Simulation summary

Compound  Case  Method  Remark  Result
Ga2O3 in the amorphous phase  O atom (bonded to 3 Ga; 3.26 Å from the defect) at interstitial H (charge -1; as a hydroxyl; nearest metals Ga at 2.4 Å, Ga at 2.5 Å, Ga at 2.8 Å, Ga at 3.0 Å and Ga at 3.0 Å)  HSE06 on r²SCAN geometries  such values missed their lab check; a learned potential made the glass; metals trap two of the electrons; includes a lasting rearrangement of the glass  oxygen-17 quadrupolar coupling C_Q 5.10 MHz
a-In-Ga-O (cation ratio In:Ga = 1:5)  O atom (of a hydroxyl; neighbours Ga at 1.84 Å (which has 4 O), In at 2.15 Å (6 O); H at 0.987 Å; 0.99 Å from the defect) at interstitial H (charge +1; as a hydroxyl; nearest metals Ga at 2.2 Å, Ga at 2.5 Å, In at 2.6 Å, Ga at 2.8 Å and Ga at 3.0 Å)  r2SCAN  such values missed their lab check; a learned potential made the glass  oxygen-17 quadrupolar coupling C_Q 6.07 MHz; asymmetry parameter η of the electric field gradient tensor 0.70